Calculations on the reaction HfCp(NMe2)3 → Hf(C5H5)(NMe2)2* + NMe2* (HfCp(NMe2)3 = (cyclopentadienyl)tris(dimethylamido)hafnium) at a full inhibitor layer of butanethiol (bound by BuSH → C4H9S* + ½ H2; 6.1 per nm²), less one molecule per cell, on bare (111) face of copper (A = 1.48 nm², P = 10 Pa) with transition-state theory on r2SCAN+rVV10 (remark: not checked against measurements; a surface atom is drawn up, over an unknown barrier; from a constrained structure, not a true saddle; its electronic state is in doubt; the final products' energy is unknown; with estimated vibrations) yield a log10 of the net rate per site in s⁻¹, ignoring competing reactions (150 °C) of -47.2, a log10 of the net rate per site in s⁻¹, ignoring competing reactions (250 °C) of -39.2 and a log10 of the net rate per site in s⁻¹, ignoring competing reactions (350 °C) of -33.8.
With GGA-PBEsol, we obtain for the band of the Si-Cl stretch of Cl bonded to Si (one mode per cell) at the reacting site before the step SiH2Cl* → SiH* + HCl(g) (at two bonded surface atoms (Si-SiH2Cl and Si-H)) on otherwise H-terminated Si(110) (in-plane cell area of 1.3 nm²) (remark: not checked against measurements) an infrared intensity (per cell, field normal to the surface) of 25 km/mol.
Calculations on [AlF<sub>4</sub>(H<sub>2</sub>O)<sub>2</sub>]− in water (singlet octahedral complex) with ωB97M-V/SMD//B3LYP-D4 with no outer waters yield a lowest Wiberg bond order from Al to F of 0.45, a highest Wiberg bond order from Al to F of 0.47 and a Wiberg bond order from Al to water of 0.26.
Calculations on the gas-phase dissociation P(OMe)3 → P(OMe)2 + OCH3 with ωB97M-V//ωB97X-D3(BJ) (remark: not checked against measurements) yield a bond dissociation energy at 0 K of 3.94 eV.